Simulation summary

Crystal & Space group & Case & Functional & Result \\
\hline
RbVCl6 & F-43m & - & EV93 & double refraction (ne − no) 0.000 \\
Mg2TeSe & P4/mmm & 3 + 3 superlattice & MS-PBEl & ΔHf -1.03 eV/atom \\